DFT results

We ran HSEsol on an ultrathin sheet of CrNbSeS3 and found that its highest spin magnetic moment among all atomic sites is 2.905 μ_B.

We ran DFT (PBEsol) on the (100) surface of LiCoPO4 [I-4] (4.8 Å film) and found that its average nearest-neighbor distance is 1.644 angstrom, its film thickness t from the outermost nuclear positions is 3.758 angstrom and its minimum distance between any two atoms is 1.537 angstrom.

When the (110) surface of Ta [Im-3m] (4.6 Å film) is calculated with DFT (PBEsol), the average nearest-neighbor distance is 2.688 angstrom, the film thickness t from the outermost nuclear positions is 2.129 angstrom and the minimum distance between any two atoms is 2.688 angstrom.

When InAl3Ga2N6 [Cm] is calculated with DFT (PBEsol), the Hill-averaged shear modulus G_H is 99.19 GPa, the VRH Young's modulus is 252.2 GPa and the mixing enthalpy with respect to Cm InGa5N6 and Cm InAl5N6 is -0.677 meV per atom.

We ran DFT (LDA) on the (110) surface plane of beta′-MgAg (7.0 Å film) (remark: doubtful: it includes the strain energy of another functional's geometry) and found that its γ_surf is 1.1 J/m^2.

We ran DFT (PBEsol) on InPtZn [Imma] and found that its D(E) averaged from about 0.4 eV below to about 0.4 eV above E_F is 0.334 states/eV per atom.

When a neutral Al vacancy in Ga3AlAs3Sb [Pm] (32-atom cell) is calculated with DFT (r2SCAN), the computed electronic gap between occupied and empty levels is 0.000 eV.

When an ultrathin sheet of ordered W0.5Mo0.5O3 [Pm] (2 layers) is calculated with DFT (PBE), the hole effective mass m_h* harmonically averaged over directions is 1.192 m_0.

When PtPdSi2 [Pmn2_1] is calculated with DFT (PBE) (remark: doubtful: it includes the strain energy of another functional's geometry), the heat of formation is -0.6 eV per atom.

We ran DFT (PBE) on a neutral As vacancy in NaZnAs [P4/nmm] (24-atom cell) (remark: doubtful) and found that its net magnetic moment of the simulation cell (spin only) is 0.101 μ_B and its highest spin magnetic moment among all atomic sites is 0.006 μ_B.

When the (110) surface plane of MnZn [Pm-3m] (6.2 Å film) is calculated with DFT (PBE), the electron work function is 4.4 eV.

When a neutral H interstitial in NiP2O6 [P-31m] (27-atom cell) is calculated with DFT (PBEsol) (remark: not the ground state), the largest host-atom relaxation distance is 0.126 angstrom.